First-principles data

According to PBE, fluorite-type CrH2 (remark: not the ground state) has a ρ of 5.162 g/cm^3, a mean nearest-neighbour distance of 1.780 angstrom, an a-axis length of 4.111 angstrom and an average of the 8 shortest interatomic distances from the Cr site of 1.780 angstrom.
At the PBEsol level, tetragonal Ba2SrTi3O9 (space group P4/mmm) (-1.5% uniaxial strain along [100]) (remark: doubtful) shows a harmonic mean of the directional hole effective masses of 1.198 mₑ.
According to PBEsol, orthorhombic Al2O3 (space group Pna21) has an electron band mass of 0.37 mₑ.
At the WC level, rhombohedral TaZrSi2 (space group R-3m) shows a minimum optical phonon frequency ω_min at the Γ point (imaginary modes negative) of 144.1 cm^-1.